Relaxed structures from a DFT study of Si on C's site near the interface of nitrided SiO2 on the polar faces of 4H-SiC

They can include metastable forms and reference structures, such as a clean host or a free molecule. Learned potentials proposed many of the starting structures, and made any amorphous part.

A periodic cell (C82H3N13O62Si123, charge +1, net moment 1 μB), relaxed in r2SCAN:
283
Lattice="11.0972 0 0 -0.4268 11.089 0 -0.4669 -0.38 26.8402" pbc="T T T"
Si 6.403 6.375 0.118
O 8.052 6.082 0.524
C 8.016 0.626 0.606
Si 0.313 6.588 0.563
C 2.018 2.084 0.723
C 1.399 5.066 0.687
C 3.38 7.333 0.742
C 10.11 2.977 0.772
C 0.533 8.379 0.87
N 5.489 9.655 0.919
N 11.03 -0.011 0.95
N 5.027 1.395 0.956
N 7.086 3.472 0.984
N 4.16 4.205 0.982
N 8.56 8.841 0.978
N 2.58 10.38 0.997
Si 5.114 7.966 1.288
Si 7.199 9.999 1.345
Si 1.636 0.389 1.412
Si 9.743 1.153 1.351
Si 6.69 1.811 1.393
Si 3.736 2.561 1.388
Si 0.773 3.42 1.38
Si 5.789 4.62 1.405
Si 3.03 5.52 1.42
Si 2.194 8.724 1.441
Si 10.205 9.426 1.394
Si 4.222 10.824 1.428
Si 8.685 3.962 1.463
Si 8.637 7.187 1.613
N 10.201 6.365 1.811
C 9.697 1.169 3.242
C -0.256 6.344 3.224
C 5.032 7.803 3.208
C 7.174 10.037 3.247
C 1.61 0.416 3.288
C 6.724 1.85 3.277
C 3.717 2.6 3.279
C 0.743 3.391 3.254
C 8.818 4.124 3.278
C 5.863 4.837 3.272
C 2.885 5.588 3.271
C 8.008 7.09 3.325
C 2.066 8.563 3.3
C 10.166 9.3 3.295
C 4.189 10.759 3.309
Si 1.573 6.831 3.823
Si 6.308 0.147 3.94
Si 3.317 0.889 3.939
Si 0.32 1.651 3.893
Si 8.407 2.363 3.916
Si 5.433 3.098 3.915
Si 2.456 3.856 3.908
Si 10.538 4.598 3.898
Si 7.549 5.359 3.923
Si 4.592 6.09 3.891
Si 6.722 8.318 3.894
Si 3.767 9.034 3.927
Si 0.765 9.785 3.935
Si 8.866 10.524 3.91
Si 9.701 7.618 4.022
C 1.563 6.81 5.743
C 6.295 0.158 5.823
C 3.307 0.895 5.819
C 0.312 1.643 5.782
C 8.42 2.385 5.795
C 5.44 3.116 5.797
C 2.45 3.857 5.788
C 10.548 4.604 5.781
C 7.559 5.352 5.8
C 4.585 6.087 5.781
C 6.708 8.304 5.794
C 3.735 9.025 5.814
C 0.744 9.771 5.814
C 8.85 10.515 5.798
C 9.693 7.579 5.859
Si 1.594 0.405 6.426
Si 9.704 1.146 6.418
Si 6.714 1.886 6.44
Si 3.732 2.627 6.425
Si 0.739 3.368 6.411
Si 8.837 4.117 6.415
Si 5.853 4.848 6.429
Si 2.87 5.59 6.395
Si -0.123 6.328 6.425
Si 5.008 7.8 6.442
Si 2.015 8.53 6.426
Si 7.142 10.02 6.445
Si 7.978 7.073 6.451
Si 10.134 9.301 6.462
Si 4.156 10.751 6.451
C 1.587 0.393 8.297
C 9.695 1.134 8.289
C 6.712 1.888 8.321
C 3.736 2.63 8.297
C 0.738 3.364 8.288
C 8.832 4.116 8.283
C 5.851 4.845 8.313
C 2.877 5.59 8.28
C -0.127 6.33 8.294
C 7.983 7.065 8.332
C 5 7.795 8.325
C 2.01 8.526 8.322
C 10.126 9.289 8.337
C 7.133 10.015 8.326
C 4.146 10.749 8.334
Si 2.037 2.107 8.9
Si 10.097 2.866 8.881
Si 7.134 3.618 8.949
Si 1.169 5.118 8.897
Si 9.273 5.826 8.948
Si -0.112 -0.076 8.96
Si 7.991 0.653 8.955
Si 5 1.391 8.957
Si 4.145 4.353 8.951
Si 6.274 6.565 8.965
Si 3.291 7.299 8.965
Si 0.298 8.043 8.967
Si 8.417 8.793 8.965
Si 5.424 9.513 8.969
Si 2.432 10.256 8.967
C 10.086 2.857 10.727
C 7.989 0.653 10.847
C 4.993 1.387 10.846
C 2.043 2.091 10.757
C 7.139 3.618 10.841
C 1.166 5.125 10.754
C 9.273 5.819 10.844
C 8.415 8.797 10.85
C -0.11 -0.073 10.856
C 4.145 4.349 10.857
C 6.274 6.561 10.853
C 3.279 7.289 10.868
C 0.28 8.036 10.869
C 5.415 9.501 10.862
C 2.422 10.249 10.873
Si 0.731 3.355 11.166
Si 1.589 0.416 11.516
Si 9.708 1.166 11.458
Si 6.7 1.892 11.459
Si 3.702 2.621 11.473
Si 8.866 4.082 11.456
Si 5.862 4.839 11.493
Si 2.843 5.559 11.496
Si -0.12 6.294 11.499
Si 7.989 7.064 11.452
Si 4.984 7.767 11.511
Si 1.985 8.516 11.498
Si 10.119 9.301 11.491
Si 7.12 10.017 11.474
Si 4.139 10.745 11.475
C 0.729 3.345 12.889
C 6.682 1.896 13.325
C 7.993 7.071 13.31
C 9.722 1.188 13.356
C 3.682 2.624 13.378
C 8.897 4.063 13.373
C 5.895 4.841 13.406
C 2.817 5.519 13.425
C -0.13 6.269 13.446
C 4.963 7.735 13.431
C 1.966 8.506 13.378
C 10.109 9.33 13.393
C 7.108 10.022 13.357
C 4.134 10.728 13.361
C 1.587 0.433 13.5
Si 0.356 1.856 13.916
Si 2.209 3.753 13.901
Si -0.377 4.4 13.918
Si 7.653 5.343 13.932
Si 3.681 9 13.942
Si 6.252 0.171 13.96
Si 3.326 0.9 14.015
Si 8.401 2.372 13.953
Si 5.414 3.132 13.999
Si 9.673 7.598 13.957
Si 6.696 8.275 13.988
Si 8.801 10.569 13.963
Si 4.537 5.971 14.065
Si 1.566 6.754 14.079
Si 0.711 9.762 14.08
C 0.738 3.318 15.21
O 7.939 5.466 15.543
H 6.709 8.266 15.469
O 3.62 0.962 15.641
O 8.375 2.197 15.594
O 3.483 8.967 15.565
O 8.55 10.749 15.599
N 6.293 0.407 15.705
O 4.496 5.658 15.699
N 9.499 7.792 15.664
N 5.349 3.087 15.755
N 0.724 9.449 15.828
N 1.633 6.823 15.851
Si 7.912 0.755 16.218
Si 5.04 1.451 16.304
H 0.725 3.292 16.299
Si 2.124 8.465 16.297
Si 8.984 6.335 16.42
Si 4.971 4.471 16.726
O 10.354 5.452 16.665
Si -0.633 8.783 16.701
Si 0.606 6.264 17.142
O 6.121 5.14 17.645
O 8.225 6.791 17.741
O 0.017 7.679 17.719
O 7.899 0.846 17.802
O 2.566 8.462 17.827
O 9.726 9.678 17.83
O 4.884 1.49 17.922
O 3.902 3.907 17.855
O 1.172 5.632 18.543
Si 6.883 6.284 18.473
O 5.954 7.596 18.683
O 0.296 0.603 18.834
Si 3.99 2.564 18.776
O 2.512 1.968 19.042
Si 10.001 10.44 19.221
Si 7.616 0.345 19.303
O 6.043 10.274 19.346
Si 2.461 8.833 19.378
O 2.091 10.404 19.474
Si 1.71 0.713 19.623
Si 5.534 8.762 19.722
O 9.008 -0.256 19.825
O 7.477 5.592 19.795
Si 0.716 6.313 19.974
O 3.948 8.713 19.987
O 10.181 6.108 20.146
O 1.421 7.793 20.081
O 7.405 1.685 20.186
O 4.658 2.771 20.227
O -0.396 9.743 20.546
Si 8.799 5.435 20.707
O 8.947 3.828 20.998
O 6.215 8.323 21.119
O 1.333 0.827 21.215
O 1.345 5.549 21.268
Si 7.918 2.633 21.409
Si 5.134 2.561 21.75
Si 0.15 10.6 21.83
O 6.548 3.325 21.959
O 8.355 6.225 22.04
O 5.44 1.026 22.192
O 7.496 10.32 22.172
Si 6.481 9.114 22.481
O 8.601 1.717 22.57
O 3.962 3.049 22.739
O 10.449 -0.099 22.788
O 1.203 9.835 22.799
Si 1.177 5.601 22.863
Si 8.898 0.186 23.023
O 5.133 9.704 23.134
O -0.385 5.674 23.273
Si 7.519 6.537 23.35
Si 5.193 0.132 23.513
O 1.776 4.255 23.491
O 7.114 8.076 23.515
O 6.228 5.58 23.578
O 1.917 6.846 23.582
O 3.629 0.2 23.826
Si 3.115 3.541 24.002
Si 1.98 10.299 24.144
O 4.374 7.161 24.452
O 8.559 -0.204 24.587
Si 9.889 5.595 24.649
O 8.473 6.311 24.612
O 6.051 0.591 24.835
O 4.087 4.553 24.814
Si 5.148 5.768 24.756
Si 2.818 7.451 24.762
O 2.553 9.012 24.904
O 2.559 2.429 25.029
O 9.634 4.097 25.107
O 1.477 0.015 25.183
O -0.133 1.947 25.246
O 8.135 2.104 25.4
Si 7.519 0.606 25.545
Si 1.379 1.543 25.698
Si 9.607 2.658 25.762
O -0.444 6.341 25.83
O 2.493 6.755 26.202
H 1.184 4.499 26.474

A periodic cell (C82H3N13O62Si123, charge -2), relaxed in r2SCAN:
283
Lattice="11.0972 0 0 -0.4268 11.089 0 -0.4669 -0.38 26.8402" pbc="T T T"
O 7.707 6.892 0.038
Si 6.167 6.498 0.135
C 7.98 0.751 0.57
C 2.031 2.043 0.729
C 3.287 7.304 0.718
C 0.324 7.964 0.654
C 10.165 2.873 0.814
C 1.254 5.048 0.883
N 8.41 9.069 0.92
N 5.383 9.695 0.9
N 10.592 10.971 0.928
N 5.006 1.409 0.957
N 7.137 3.549 1
N 4.146 4.226 0.984
N 2.469 10.284 0.964
N 9.451 5.607 1.074
Si 9.767 1.101 1.316
Si 4.967 8.008 1.307
Si 2.014 8.571 1.305
Si 10.072 9.242 1.335
Si 7.11 10.098 1.28
Si 1.576 0.327 1.387
Si 6.698 1.894 1.387
Si 3.732 2.572 1.389
Si 0.778 3.332 1.432
Si 5.821 4.658 1.405
Si 2.954 5.51 1.431
Si 8.593 7.224 1.395
Si 4.127 10.821 1.404
Si 8.841 4.061 1.467
Si -0.118 6.282 1.505
C 9.684 1.131 3.231
C 7.943 7.042 3.218
C 4.983 7.808 3.214
C 2.001 8.51 3.228
C 7.119 10.05 3.22
C 1.591 0.387 3.28
C 6.707 1.851 3.28
C 3.707 2.592 3.291
C 0.751 3.332 3.306
C 8.837 4.064 3.333
C 5.853 4.814 3.285
C 2.898 5.572 3.304
C 10.154 9.279 3.255
C 4.136 10.757 3.293
C -0.069 6.283 3.357
Si 9.691 7.541 3.763
Si 6.713 8.29 3.82
Si 6.274 0.142 3.907
Si 3.283 0.88 3.918
Si 0.299 1.601 3.888
Si 8.411 2.343 3.903
Si 5.426 3.091 3.904
Si 2.454 3.84 3.916
Si 10.558 4.571 3.92
Si 7.557 5.341 3.873
Si 4.601 6.076 3.878
Si 1.609 6.798 3.914
Si 3.705 9.024 3.873
Si 0.727 9.75 3.887
Si 8.848 10.485 3.851
C 6.275 0.143 5.812
C 3.291 0.882 5.817
C 0.303 1.611 5.793
C 8.415 2.346 5.805
C 5.435 3.098 5.803
C 2.451 3.843 5.811
C 10.555 4.571 5.812
C 7.563 5.327 5.785
C 4.591 6.07 5.786
C 1.605 6.803 5.814
C 9.693 7.537 5.757
C 6.706 8.286 5.76
C 3.715 9.014 5.791
C 0.742 9.74 5.795
C 8.84 10.483 5.77
Si 1.582 0.373 6.403
Si 9.692 1.107 6.395
Si 6.709 1.863 6.42
Si 3.73 2.609 6.413
Si 0.737 3.341 6.404
Si 8.836 4.089 6.39
Si 5.864 4.834 6.402
Si 2.886 5.574 6.406
Si -0.13 6.319 6.382
Si 7.997 7.055 6.38
Si 5.009 7.791 6.398
Si 2.016 8.52 6.426
Si 10.119 9.244 6.385
Si 7.134 9.997 6.397
Si 4.142 10.736 6.42
C 1.584 0.37 8.295
C 9.691 1.108 8.286
C 6.706 1.868 8.321
C 3.734 2.61 8.303
C 0.738 3.342 8.3
C 8.828 4.094 8.281
C 5.852 4.828 8.31
C 2.883 5.568 8.3
C -0.13 6.314 8.285
C 7.984 7.048 8.304
C 4.997 7.782 8.31
C 2.009 8.517 8.336
C 10.121 9.261 8.306
C 7.128 9.997 8.309
C 4.139 10.732 8.328
Si -0.118 -0.106 8.93
Si 7.987 0.631 8.931
Si 4.998 1.372 8.94
Si 2.034 2.085 8.889
Si 10.093 2.843 8.864
Si 7.133 3.6 8.929
Si 4.148 4.334 8.941
Si 1.164 5.103 8.882
Si 9.27 5.812 8.918
Si 6.278 6.553 8.931
Si 0.291 8.025 8.943
Si 8.415 8.773 8.928
Si 5.423 9.498 8.942
Si 3.293 7.285 8.951
Si 2.429 10.24 8.956
C 10.083 2.841 10.723
C -0.113 -0.093 10.847
C 7.986 0.637 10.839
C 4.99 1.37 10.844
C 2.042 2.074 10.758
C 7.136 3.603 10.836
C 1.163 5.112 10.755
C 9.269 5.806 10.836
C 6.274 6.55 10.841
C 8.413 8.782 10.836
C 4.146 4.333 10.861
C 3.279 7.276 10.87
C 0.278 8.022 10.866
C 5.412 9.487 10.854
C 2.421 10.234 10.877
Si 0.729 3.341 11.153
Si 9.706 1.148 11.436
Si 6.699 1.878 11.44
Si 8.862 4.07 11.436
Si 7.988 7.052 11.432
Si 1.585 0.399 11.5
Si 3.702 2.605 11.461
Si 5.862 4.828 11.474
Si 2.842 5.546 11.485
Si -0.125 6.282 11.482
Si 4.985 7.755 11.492
Si 1.982 8.499 11.487
Si 10.115 9.284 11.473
Si 7.119 10.001 11.452
Si 4.138 10.729 11.462
C 0.728 3.334 12.882
C 9.721 1.176 13.345
C 6.681 1.887 13.316
C 7.992 7.061 13.305
C 7.107 10.011 13.347
C 3.683 2.615 13.378
C 8.895 4.056 13.369
C 5.897 4.835 13.398
C 2.818 5.508 13.432
C -0.136 6.258 13.449
C 4.963 7.726 13.425
C 1.961 8.49 13.382
C 10.107 9.316 13.393
C 4.132 10.714 13.36
C 1.585 0.421 13.502
Si 6.251 0.161 13.943
Si 0.353 1.844 13.905
Si 8.401 2.362 13.933
Si 2.208 3.741 13.894
Si -0.381 4.389 13.906
Si 7.652 5.336 13.926
Si 3.678 8.986 13.937
Si 8.8 10.557 13.949
Si 3.327 0.89 14.005
Si 5.418 3.13 13.988
Si 9.668 7.588 13.958
Si 6.694 8.267 13.974
Si 4.544 5.966 14.056
Si 1.558 6.736 14.082
Si 0.71 9.749 14.074
C 0.731 3.308 15.205
O 7.921 5.465 15.548
H 6.707 8.262 15.457
O 3.628 0.967 15.633
O 8.38 2.192 15.578
O 3.476 8.942 15.566
O 8.55 10.739 15.591
N 6.295 0.405 15.692
O 4.533 5.676 15.701
N 9.486 7.788 15.675
N 5.371 3.1 15.755
N 0.723 9.435 15.83
N 1.613 6.798 15.867
Si 7.914 0.752 16.199
Si 5.05 1.458 16.286
H 0.717 3.283 16.295
Si 2.118 8.439 16.299
Si 8.955 6.338 16.435
Si 4.994 4.489 16.731
O 10.322 5.455 16.702
Si 10.458 8.786 16.705
Si 0.582 6.261 17.172
O 6.095 5.172 17.719
O 0.005 7.687 17.728
O 7.896 0.856 17.78
O 3.895 3.913 17.824
O 8.185 6.792 17.755
O 2.571 8.416 17.829
O 9.744 9.694 17.841
O 4.887 1.495 17.9
Si 6.843 6.351 18.531
O 1.12 5.649 18.595
Si 3.972 2.564 18.736
O 5.915 7.67 18.71
O 0.233 0.663 18.84
O 2.483 1.974 18.945
Si 9.975 10.471 19.237
Si 7.583 0.374 19.283
O 5.985 10.334 19.324
Si 2.425 8.847 19.366
O 2.023 10.415 19.363
Si 1.682 0.739 19.571
O 8.957 -0.267 19.799
Si 5.495 8.834 19.764
O 7.404 5.794 19.929
Si 0.637 6.36 20.016
O 3.901 8.778 20.008
O 7.375 1.726 20.134
O 10.095 6.198 20.121
O 1.382 7.827 20.085
O 4.62 2.755 20.187
O -0.407 9.821 20.574
Si 8.758 5.504 20.773
O 8.874 3.873 20.879
O 1.387 0.874 21.169
O 6.183 8.449 21.159
O 1.168 5.611 21.344
Si 7.864 2.689 21.36
Si 5.082 2.552 21.722
Si 0.182 10.686 21.848
O 6.481 3.362 21.902
O 5.444 1.026 22.146
O 8.496 6.117 22.224
O 7.608 10.353 22.192
O 8.587 1.797 22.498
Si 6.574 9.168 22.543
O 3.86 2.984 22.657
O 10.498 0.062 22.784
O 1.249 9.917 22.786
Si 8.934 0.303 23.038
Si 1.228 5.719 22.96
O 5.301 9.806 23.288
O 2.208 6.897 23.432
O 1.752 4.288 23.457
O 7.245 8.088 23.481
Si 5.273 0.235 23.56
Si 7.726 6.563 23.562
O -0.166 6.038 23.668
O 6.474 5.58 23.844
O 3.705 0.223 23.859
Si 3.092 3.563 23.953
Si 2.027 10.347 24.16
O 4.529 7.239 24.309
O 8.579 0.003 24.594
O 4.132 4.592 24.601
Si 2.982 7.495 24.713
O 6.127 0.892 24.782
Si 5.173 5.81 24.79
O 8.728 6.598 24.786
O 2.587 9.034 24.882
O 2.594 2.474 25.025
O 1.487 0.089 25.131
Si 10.169 6.018 25.106
O -0.076 2.11 25.21
O 8.271 2.367 25.351
O 9.994 4.433 25.428
Si 7.582 0.882 25.561
Si 1.392 1.609 25.709
Si 9.736 2.892 25.855
O 2.701 6.702 26.103
O -0.179 7.105 26.083
H 0.82 4.678 26.631

A periodic cell (C82H3N13O62Si123, charge +2), relaxed in HSE06:
283
Lattice="11.0972 0 0 -0.4268 11.089 0 -0.4669 -0.38 26.8402" pbc="T T T"
C 7.97 0.806 0.553
C 2.026 2.031 0.708
N 9.378 5.501 0.713
C 3.379 7.295 0.729
C 0.155 7.915 0.662
C 10.183 2.856 0.781
N 4.972 1.41 0.943
C 1.262 5.045 0.853
N 8.315 9.115 0.892
N 5.359 9.743 0.895
N 10.552 10.974 0.904
N 7.094 3.563 0.991
N 4.173 4.258 0.964
N 2.42 10.253 0.962
Si 9.743 1.117 1.322
Si 10.017 9.338 1.309
Si 7.039 10.224 1.298
Si 1.556 0.322 1.39
Si 6.65 1.873 1.376
Si 3.705 2.556 1.378
Si 0.789 3.313 1.429
Si 8.831 3.987 1.431
Si -0.152 6.195 1.412
Si 7.537 7.606 1.37
Si 5.107 8.05 1.393
Si 2.003 8.557 1.354
Si 4.074 10.819 1.407
Si 5.764 4.487 1.508
Si 2.959 5.544 1.458
C 9.655 1.155 3.214
C 5.83 4.919 3.25
C 7.91 7.125 3.178
C 1.945 8.519 3.233
C 10.086 9.267 3.2
C 7.072 10.095 3.215
C 1.543 0.4 3.264
C 6.671 1.883 3.253
C 3.673 2.622 3.261
C 0.727 3.349 3.287
C 8.813 4.108 3.267
C 2.854 5.59 3.3
C -0.183 6.288 3.255
C 4.929 7.859 3.264
C 4.085 10.78 3.282
Si 9.638 7.566 3.848
Si 6.217 0.177 3.925
Si 3.238 0.9 3.925
Si 0.269 1.625 3.9
Si 8.377 2.37 3.899
Si 5.38 3.092 3.908
Si 2.42 3.858 3.93
Si 10.526 4.573 3.915
Si 7.551 5.39 3.861
Si 4.531 6.14 3.915
Si 1.54 6.809 3.896
Si 6.642 8.362 3.904
Si 3.644 9.059 3.911
Si 0.678 9.761 3.886
Si 8.798 10.517 3.862
C 7.531 5.364 5.745
C 9.649 7.56 5.743
C 6.235 0.174 5.802
C 3.254 0.911 5.8
C 0.269 1.636 5.777
C 8.381 2.382 5.774
C 5.403 3.141 5.774
C 2.416 3.866 5.796
C 10.52 4.594 5.781
C 4.551 6.1 5.782
C 1.546 6.817 5.777
C 6.666 8.321 5.782
C 3.666 9.044 5.796
C 0.69 9.764 5.77
C 8.803 10.51 5.753
Si 1.545 0.398 6.409
Si 9.661 1.138 6.399
Si 6.679 1.895 6.424
Si 3.692 2.636 6.42
Si 0.704 3.363 6.412
Si 8.803 4.119 6.392
Si 5.829 4.869 6.412
Si 2.842 5.596 6.414
Si -0.167 6.332 6.397
Si 7.952 7.082 6.409
Si 4.959 7.823 6.429
Si 1.966 8.54 6.432
Si 10.081 9.28 6.404
Si 7.099 10.037 6.424
Si 4.101 10.765 6.44
C 1.555 0.391 8.276
C 9.661 1.132 8.266
C 6.678 1.897 8.3
C 3.711 2.636 8.284
C 0.71 3.366 8.28
C 8.799 4.121 8.258
C 5.827 4.855 8.291
C 2.853 5.594 8.282
C -0.163 6.337 8.268
C 7.957 7.071 8.294
C 4.966 7.807 8.306
C 1.974 8.536 8.317
C 10.09 9.283 8.291
C 7.1 10.025 8.302
C 4.11 10.758 8.318
Si -0.145 -0.081 8.933
Si 7.96 0.66 8.936
Si 4.972 1.397 8.944
Si 2.009 2.106 8.885
Si 10.066 2.867 8.859
Si 7.107 3.626 8.933
Si 4.122 4.36 8.944
Si 1.138 5.127 8.884
Si 9.243 5.832 8.928
Si 6.25 6.577 8.942
Si 8.387 8.798 8.937
Si 3.261 7.308 8.959
Si 0.263 8.047 8.951
Si 5.393 9.524 8.952
Si 2.4 10.262 8.96
C 2.026 2.092 10.738
C 10.063 2.862 10.703
C 1.147 5.136 10.74
C -0.132 -0.074 10.832
C 7.967 0.66 10.823
C 4.973 1.394 10.828
C 7.119 3.625 10.82
C 4.13 4.357 10.846
C 9.253 5.825 10.825
C 6.258 6.57 10.831
C 8.395 8.803 10.824
C 5.393 9.508 10.841
C 3.26 7.295 10.857
C 0.258 8.041 10.852
C 2.401 10.253 10.86
Si 0.712 3.361 11.136
Si 9.688 1.169 11.433
Si 6.681 1.9 11.439
Si 8.847 4.088 11.437
Si 7.973 7.072 11.436
Si 7.1 10.024 11.449
Si 1.568 0.419 11.501
Si 3.686 2.628 11.459
Si 5.848 4.848 11.479
Si 2.828 5.566 11.49
Si -0.14 6.3 11.489
Si 4.968 7.774 11.493
Si 1.964 8.519 11.485
Si 10.098 9.303 11.476
Si 4.12 10.751 11.458
C 0.719 3.351 12.857
C 9.712 1.192 13.328
C 6.67 1.907 13.304
C 7.987 7.081 13.298
C 7.097 10.031 13.329
C 4.122 10.735 13.34
C 3.673 2.637 13.363
C 8.889 4.069 13.353
C 5.894 4.853 13.39
C 2.815 5.522 13.426
C -0.141 6.273 13.439
C 4.955 7.74 13.411
C 1.954 8.506 13.365
C 10.099 9.331 13.383
C 1.575 0.438 13.483
Si 6.243 0.181 13.933
Si 0.344 1.862 13.883
Si 8.392 2.375 13.928
Si 2.195 3.756 13.877
Si -0.386 4.402 13.891
Si 7.655 5.353 13.923
Si 3.672 9.005 13.92
Si 8.791 10.573 13.937
Si 3.32 0.911 13.994
Si 5.409 3.148 13.987
Si 9.665 7.603 13.961
Si 6.686 8.287 13.964
Si 4.545 5.979 14.064
Si 1.559 6.755 14.076
Si 0.706 9.763 14.067
C 0.721 3.316 15.171
H 6.703 8.287 15.443
O 7.96 5.475 15.536
O 3.482 8.969 15.541
O 3.63 0.991 15.614
O 8.376 2.192 15.567
O 8.545 10.743 15.571
N 6.292 0.42 15.674
N 5.372 3.116 15.748
O 4.57 5.686 15.708
N 9.504 7.79 15.681
N 0.734 9.442 15.813
N 1.643 6.82 15.853
Si 7.912 0.751 16.184
Si 5.05 1.474 16.273
H 0.705 3.285 16.258
Si 2.135 8.463 16.285
Si 9.008 6.321 16.43
Si 5.031 4.501 16.744
O 10.385 5.451 16.68
Si -0.609 8.784 16.704
Si 0.63 6.268 17.159
O 6.15 5.158 17.744
O 0.046 7.685 17.724
O 7.909 0.815 17.77
O 8.277 6.717 17.79
O 2.606 8.462 17.812
O 4.901 1.498 17.889
O 3.948 3.928 17.854
O 9.811 9.703 17.854
O 1.193 5.659 18.583
Si 6.936 6.3 18.566
Si 4.029 2.575 18.75
O 6.039 7.626 18.789
O 0.34 0.642 18.891
O 2.554 1.993 19.04
Si 10.062 10.464 19.25
Si 7.662 0.339 19.276
Si 2.52 8.853 19.356
O 6.091 10.283 19.398
O 2.142 10.419 19.437
Si 1.779 0.729 19.629
O 9.051 -0.248 19.811
Si 5.585 8.79 19.81
O 7.519 5.772 19.99
Si 0.756 6.369 20.003
O 3.991 8.727 20.006
O 7.443 1.686 20.145
O 1.473 7.835 20.082
O 4.718 2.756 20.198
O 10.224 6.156 20.171
O -0.347 9.796 20.605
Si 8.896 5.437 20.759
O 8.981 3.817 20.893
O 1.478 0.825 21.238
Si 7.964 2.631 21.349
O 6.229 8.405 21.253
O 1.311 5.669 21.376
Si 5.182 2.517 21.709
O 6.594 3.289 21.944
Si 0.271 10.629 21.87
O 5.501 0.976 22.144
O 7.76 10.289 22.231
O 8.709 6.008 22.296
O 8.702 1.755 22.502
Si 6.708 9.142 22.583
O 3.99 2.994 22.691
O 1.32 9.823 22.826
O 10.619 0.002 22.866
Si 9.059 0.277 23.045
Si 1.41 5.749 22.966
Si 7.726 6.485 23.424
O 5.478 9.778 23.405
O 1.842 4.302 23.511
O 6.388 5.617 23.518
O 2.528 6.786 23.509
O 7.447 8.042 23.522
Si 5.352 0.2 23.551
O -0.003 6.174 23.701
O 3.79 0.153 23.857
Si 3.17 3.514 23.959
Si 2.137 10.257 24.158
O 8.64 0.037 24.617
O 4.218 4.487 24.737
O 6.155 0.928 24.781
Si 5.373 5.573 24.771
Si 3.156 7.421 24.845
O 4.749 7.065 24.923
O 2.782 8.97 24.886
O 2.627 2.425 25.013
O 8.563 6.238 24.961
Si 10.289 5.939 25.055
O 1.613 -0.008 25.176
O -0.041 1.981 25.198
O 10.186 4.352 25.316
O 8.299 2.417 25.351
Si 7.607 0.917 25.512
Si 1.45 1.524 25.668
Si 9.813 2.823 25.798
O 6.38 5.209 26.022
O -0.365 7.118 26.087
O 2.571 6.711 26.188
Si 7.765 5.906 26.539
H 0.869 4.641 26.606
